Formula	Symmetry	Case	Method	Remark	Result
Zn$_5$Se$_3$Te$_2$	R3m	V$_{Zn}^{×}$ (site 5 of 5), 40-atom cell, chemical potentials of the pure elements	r2SCAN meta-GGA	doubtful	defect formation enthalpy ΔH$_f$ 2.91 eV
WMo4S4Se6	Cm	sheet, 1 layer	r2SCAN meta-GGA	-	hole effective mass (harmonic mean over directions) 0.557 m_e
Cd$_6$SSe$_2$Te$_3$	Cm	V$_{Cd}^{×}$ (site 6 of 6), 36-atom cell, chemical potentials of the pure elements	MACE-MPA-0 (machine-learned potential)	-	defect formation enthalpy ΔH$_f$ 1.70 eV
TaNb$_3$C$_2$N$_2$(11-20) surface	P-6m2	t$_{film}$ = 7.5 Å	DFT (PBEsol)	-	E$_{vac}$ − E$_F$ 4.14 eV